Computed values

| Crystal | Space group | Case | Method | Remark | Paramagnetic ρ_DMFT(1300 K) [micro-ohm cm] | Thermopower S (DMFT, PM phase, 1300 K) [μV K⁻¹] |
|---|---|---|---|---|---|---|
| monoclinic RuNaO2 | C2/m | u: 1.0, j: 0.1, double counting: following, bands: r2scan, kelvin: 1300 | r²SCAN+DMFT at 1300 K with U = 1 eV and J = 0.1 eV, paramagnetic, with an assumed rate for phonons | with mostly assumed scattering | 561 | 41.5 |